Simulation summary

1. monoclinic ThHf2O6 (C2/m), (10-1) face: r²SCAN surface energy 0.96 J/m²
2. trigonal Na4Sn3GeP4 (P3m1), (0001) face: r2SCAN+rVV10 surface energy 0.56 J/m²
3. LiAsO3 (R3c), (11-26) surface: r²SCAN surface energy 0.65 J/m²
4. Zn8Be4Sn5Si7N24 (P1), (-211) surface: r²SCAN (remark: may be polar) surface energy 1.96 J/m²
5. orthorhombic Mg15TeSe2S12 (Imm2), (150) face: r²SCAN surface energy 0.44 J/m²
6. cubic Mo3Ni20B6 (Fm-3m), (100) face, no spin: PBEsol surface energy 2.97 J/m²
7. hexagonal InBO3 (P6_322), (10-12) face: r²SCAN surface energy 1.07 J/m²
8. AgTe (P-3m1), (11-22) surface: r2SCAN+D4 surface energy 0.00 J/m²
9. hexagonal ScAg3In2 (P-62m), (21-30) face: r²SCAN surface energy 0.61 J/m²
10. orthorhombic Y2CdSe4 (Pnma), (121) face: r2SCAN+rVV10 surface energy 0.76 J/m²
11. CaReO4 (P21/c), (100) surface: r²SCAN surface energy 0.68 J/m²
12. hexagonal MoO3 (P6_3/m), (10-10) face: r2SCAN+U+rVV10 surface energy 0.33 J/m²
13. orthorhombic ZnBe2S3 (Cmc2_1), (310) face: r²SCAN surface energy 0.58 J/m²
14. triclinic Ca3Ag8BeV16O48 (P1), (011) face: r²SCAN surface energy 0.52 J/m²
15. tetragonal DyCo2B2 (I4/mmm), (001) face, no spin: r²SCAN surface energy 2.05 J/m²
16. cubic Sc2MnRh (Fm-3m), (311) face: r²SCAN surface energy 1.44 J/m²
17. orthorhombic ordered GeTe0.25Se0.75 (Pmn2_1), (010) face: r2SCAN+rVV10 surface energy 0.35 J/m²
18. orthorhombic OsInGaAl (Pmn2_1), (101) face: r2SCAN+rVV10 (remark: may be polar) surface energy 1.73 J/m²
19. orthorhombic LiTh2N3 (Immm), (011) face: r²SCAN surface energy 1.03 J/m²
20. Sr5Si2N6 (C2/c), (110) surface: r²SCAN surface energy 0.95 J/m²
21. cubic LaZr3N4 (Pm-3m), (100) face: r²SCAN surface energy 0.67 J/m²
22. LiNi2AlO6 (C2/m), (001) surface, no spin: r2SCAN+U+rVV10 (remark: may be polar) surface energy 1.05 J/m²
23. CrNb4S4 (I4/m), (210) surface: r²SCAN surface energy 0.95 J/m²
24. orthorhombic Zn15PdTe15 (Pmn2_1), (010) face: r²SCAN surface energy 0.15 J/m²